Within DFT-HSE06, near-interface oxygen vacancy in a-SiO$_2$/a-InGaZnO$_4$, structural model 2 (1.3 Å from interface 2 in a-InGaZnO$_4$, coordinated by 2 In and 1 Zn) (remark: one site in one model; one charge is only metastable; the glass itself may hold the carrier; a lower structure may be missing; this method missed its lab check) is found to have a thermodynamic transition level ε(+2/0) relative to the valence band maximum of amorphous InGaZnO$_4$ of 2.74 eV, a (+2/0) charge transition level below the CBM of amorphous InGaZnO$_4$ of -0.12 eV, a thermodynamic transition level ε(+2/0) relative to the valence band maximum of amorphous SiO$_2$ of 3.48 eV and a (+2/0) charge transition level below the CBM of amorphous SiO$_2$ of 3.99 eV.
Within DFT-HSE06, a Ga vacancy plus added H near the amorphous Al$_2$O$_3$/amorphous InGaZnO$_4$ interface (distance from interface 1 into the amorphous InGaZnO$_4$: 2.2 Å) (remark: one site in one model; a metastable level; the glass itself may hold the carrier; the passivant doesn't stay bonded at the defect; includes a wider rearrangement of the stack; an unsure charge correction; its depth differs with its charge; this method missed its lab check) is found to have a thermodynamic transition level ε(+4/+3) relative to the valence band maximum of amorphous InGaZnO$_4$ of 1.97 eV and a thermodynamic transition level ε(0/-1) relative to the valence band maximum of amorphous InGaZnO$_4$ of 2.28 eV.